Compound & Space group & Theory & Lowest optical phonon at the zone centre (negative if imaginary) [cm⁻¹] & Mean lattice thermal conductivity at 300 K [W/(m K)] & Lattice thermal conductivity across the c axis at 300 K [W/(m K)] & Lattice thermal conductivity along the c axis at 300 K [W/(m K)] & Mean lattice thermal conductivity at 300 K with a single isotope of each element [W/(m K)] \\
\hline
In3GaN4 & P-4m2 & r2SCAN meta-GGA & 93.61 & 65.72 & 70.60 & 55.96 & 67.31 \\